Computed values

DFT-PBE predicts that GeTiCSn (Pmm2) has a ΔE_f of 0.36 eV/atom.